Within MS-PBEl, rhombohedral SnTiPtSe6 (R3, rhombohedral) (remark: doubtful: it includes the strain energy of another functional's geometry) is found to have an energy of mixing ΔE_mix (reference states: SnPt2Se6 and SnTi2Se6, both in space group R-3) of 33.29 meV/atom.